DFT results

| crystal | symmetry | case | method | remark | result | experiment |
|---|---|---|---|---|---|---|
| Sr3CaSc2Ag8Ge6 | Fmm2 | - | HSE06 | doubtful: it includes the strain energy of another functional's geometry | ΔHf -0.31 eV per atom | - |
| CdHg3Zn4S8 | P3m1 | neutral S-site vacancy (site 6 of 8), 48-atom cell | r2SCAN | - | mean outward relaxation of the nearest neighbours around the defect 0.050 angstrom; maximum host-atom displacement 0.818 angstrom | - |
| Pd8AgGa2 | C2/m | (1 1 0) surface, 3.8 Å film | r²SCAN+SOC | - | electronic DOS in a window of about ±0.2 eV centered on the Fermi energy 0.540 states/eV per atom | - |
| ordered PbSe0.75Te0.25 | Imm2 | (1 0 0) surface, 12.4 Å film | LDA | - | ionisation energy 4.71 eV | - |
| Rb3OI | P6_3/mmc | (11-20) surface, 7.7 Å film | PBEsol | - | electron affinity χ 1.16 eV | - |
| In2GaAs2Sb | P-3m1 | substitutional Al on the Ga site, 1 in 4 | PET-OMat-S (machine-learned potential) | - | ΔE_sub -0.37 eV | - |
| La2IrAu3Ga4 | C222 | - | PBEsol | - | lattice constant a 6.139 angstrom; b-axis lattice constant 6.141 angstrom; cell parameter along the c axis 10.50 angstrom | - |
| Zr3IrRhAuZn3 | P3 | neutral antisite Rh on the Zr sublattice, 27-atom cell | AM05 | - | electronic DOS in a window of about ±0.4 eV centered on the Fermi energy 0.587 states/eV per atom | - |
| TaMoTe4 | - | substitutional I on the Te site (site 2 of 4) in a sheet, 1 in 24 | PBEsol | - | electronic DOS in a window of about ±0.4 eV centered on the Fermi energy 0.369 states/eV per atom | - |
| Sc3ZnAl3Ge2 | P31m | neutral Sc interstitial, 27-atom cell | rev-vdW-DF2 | - | electronic DOS in a window of about ±0.4 eV centered on the Fermi energy 0.546 states/eV per atom | - |
| Cu2CrSe4 | P-42m | sheet, 1 layer | MACE-MPA-0 (machine-learned potential) | doubtful: it includes the strain energy of another functional's geometry | ΔHf -0.26 eV per atom | - |
| NbV2W9 | Immm | - | PBEsol | - | Debye temperature ΘD from the average sound velocity 373.9 K | - |
| Fe6Ga2B | P31m | Sn substituting for Ga, 1 in 6 | HISS | - | electronic DOS in a window of about ±0.4 eV centered on the Fermi energy 0.257 states/eV per atom; spin polarization around the Fermi energy 0.31 %; net magnetic moment of the simulation cell (spin only) 49.11 Bohr magnetons; maximum local spin moment 3.086 Bohr magnetons | - |
| Sr2N2Cl | C2/c | (010) surface, 8.1 Å film | PBEsol | - | surface energy per unit area 0.70 J/m^2 | - |
| SiO2 | Ibam | - | M05-2X | - | calculated largest gap near EF 10.76 eV; calculated occupied-unoccupied gap 10.76 eV | SiO2 (amorphous, fused silica): band gap 9.0 eV (298 K) |
| SnPt15Al8 | Cm | - | r2SCAN | - | lattice constant a 10.82 angstrom; b-axis lattice constant 8.215 angstrom; cell parameter along the c axis 9.625 angstrom | - |